First-principles data

LAK on r²SCAN geometries run on amorphous InGaZnO4, O atom (bonded to 1 In and 2 Ga; 3.49 Å from the defect) at interstitial H (charge -1; as a hydroxyl; nearest metals In at 2.6 Å, Zn at 2.6 Å, Ga at 2.7 Å, In at 2.7 Å and In at 2.7 Å) (remark: such values missed their lab check; a learned potential made the glass; metals trap two of the electrons, and in HSE06 such forms are almost never as stable as charge +1) finished: ¹⁷O NMR quadrupolar coupling parameter C_Q = -3.87 MHz